DFT results

* parallel-aligned MoSe₂ bilayer undergoing in-plane interlayer translation from AbA BcB to AbA CaC registry, out-of-plane pressure of 1 GPa, stacking labeled bottom to top, anions in uppercase: rev-vdW-DF2 (remark: not checked against measurements; sensitive to the choice of valence shells) shear-type domain boundary energy (Frenkel-Kontorova) 1.086 eV/nm, tensile domain wall energy (Frenkel-Kontorova model) 1.735 eV/nm, tensile domain wall width (Frenkel-Kontorova model) 5.02 nm
* titanium aluminide in P4/mmm, random distribution of aluminum vacancies, 2.9 defects per 100 lattice sites, i.e. 6% of the Al sublattice: GGA-PBEsol typical nearest-neighbour Al–Al separation 2.79 Å, typical nearest-neighbor distance from Al to Ti 2.80 Å, typical nearest-neighbour Ti–Ti separation 2.79 Å
* a-SiO₂, one Ne atom, bottleneck geometry for a single cell: centre to nearest atom of the empty glass 2.22 Å, ring composition 9 Si and 9 O, shortest guest–glass separation Ne···O 2.41 Å: transition-state theory on r2SCAN+rVV10 (remark: not checked against measurements; a learned potential made the glass; uncertain by an order of magnitude or more) log10 of that cell's dilute-gas permeability in mol/(m s Pa) at 25 °C -19.0, log10 of that cell's dilute-gas permeability in mol/(m s Pa) at 200 °C -17.0, log10 of that cell's dilute-gas permeability in mol/(m s Pa) at 400 °C -16.0, log10 of that cell's dilute-gas permeability in mol/(m s Pa) at 900 °C -15.0
* amorphous Si3N4 with 4.3 NH2 and 4.3 NH per nm², reaction N-H* + MoOF4 → N-MoOF3* + HF at a full inhibitor layer of acetic acid (bound by AcOH + NH2* → C2H3O2* + NH3; 4.3 per nm²), less one molecule per cell,, 1.16 nm² cell: r2SCAN+rVV10 (remark: one patch of a glass that a learned potential made; the slab has a lower form) transition-state Bader charge of the reacting H atom 0.62 e, transition-state Bader charge of the reacting Mo atom 2.93 e, transition-state Bader charge of the reacting F atom -0.75 e
* clean (110) surface of tungsten, Si atom (bonded to 2 H and N, and to 2 W of the surface; one of 2 alike) of intact adsorbed trisilylamine, adsorbed at a surface density of 0.88 × 10¹⁴ per cm²: r2SCAN+rVV10 (remark: partly dissociated, with a bond stretched by over 18%; at best metastable, as a reacted form is lower) shortest Si-H bond distance 1.48 Å, Si-H bond length (max) 1.71 Å, length of the Si–N bond 1.83 Å, shortest Si–W_surf bond distance 2.52 Å, d_max(Si–W_surf) 2.66 Å, height above the topmost non-hydrogen atom of the adsorbate-free surface 2.1 Å
* a free-standing (011) film of 7 cation layers cut from monoclinic (P21/c) HfO2, bare: r2SCAN+rVV10 (remark: this method missed its lab check) expansion (+) or contraction (−) of the 1–2 cation layer spacing relative to bulk (numbering starts at the face with the higher vacuum level) -4.8 %, expansion (+) or contraction (−) of the 2–3 cation layer spacing relative to bulk (numbering starts at the face with the higher vacuum level) 1.2 %, expansion (+) or contraction (−) of the 3–4 cation layer spacing relative to bulk (numbering starts at the face with the higher vacuum level) 0.5 %, expansion (+) or contraction (−) of the 4–5 cation layer spacing relative to bulk (numbering starts at the face with the higher vacuum level) -2.3 %, expansion (+) or contraction (−) of the 5–6 cation layer spacing relative to bulk (numbering starts at the face with the higher vacuum level) 6.0 %, expansion (+) or contraction (−) of the 6–7 cation layer spacing relative to bulk (numbering starts at the face with the higher vacuum level) -17.6 %
* clean Pt(111) surface after uptake of 22.5 O atoms/nm², removal of one surface atom as Pt(g), 0.80 nm^2 surface supercell: r2SCAN+rVV10 (remark: not checked against measurements; a rebuilt layer, which a real surface needn't reach; an upper bound) energy of removal at the most favourable site found, using surface ligands where any are needed 5.40 eV
* the reaction AlH3(N(CH3)3)(g) + 1/2 [RhCl(CO)2]2(g) → Rh(s) + AlCl(g) + N(CH3)3(g) + 2 CO(g) + 3/2 H2(g): CCSD(T) with measured sublimation enthalpies heat of reaction at 298 K (ΔH) 1.42 eV